Simulation summary

Crystal & Case & Functional & d_Ir–C of the adsorbed species [Å] \\
\hline
Ir(CH3C(O)CC(CH3)O)(CO)2 adsorbed on Ir(111) precovered with 5.6 CO per nm² & surface cell area 1.61 nm² & rev-vdW-DF2 & 1.88 \\